Simulation summary

evGW0@r2SCAN gives a nanosheet of LiO₂Cl (space group P4₂/ncm, #138) (1L) (remark: doubtful) a calculated band gap of 7.71 eV.

r2SCAN meta-GGA predicts that a (110)-cut slab of CoPt₂Cu (thickness ~8 Å, Ir replacing the outermost Co atoms) has a calculated band gap of 0.00 eV.

HSE06+D3(BJ) predicts that VSb₃Se₈ (space group R3̄m, #166) has a calculated band gap of 0.00 eV.

HSE06 hybrid DFT predicts that YCoRuGe2 (space group I-4m2) has a calculated band gap of 0.00 eV.

SOGGA11 predicts that Ag₅Au₃O₈ (space group P1̄, #2) has a calculated band gap of 0.00 eV.

HSE06 hybrid DFT predicts that the (100) surface of In8Al (space group I4/mmm) (10.1 Å film) has a calculated band gap of 0.00 eV.

HSE06 hybrid DFT gives RbC (space group Pnma) a calculated band gap of 4.88 eV.

HISS gives the (001) face of KCuS (space group Pnma, #62) (15.5 Å thin film) a calculated band gap of 2.81 eV.